DFT results

crystal	symmetry	case	functional	specific surface energy [J/m²]
YCrTeO6	P-31c	(0001) surface, ending in half a plane of Y over 3 O	r2SCAN+U	1.51
(010)-oriented Ba2InS5Y surface	Cmc2_1	terminated by S over InS	r2SCAN+rVV10	0.58